{"compound": "Fm3̄m LaMg₃(110)/P4₂/mnm MgF₂(110) interface", "method": "r²SCAN+rVV10", "remark": "this method failed a lab check: work of separation", "ideal work of separation [J m⁻²]": 0.703}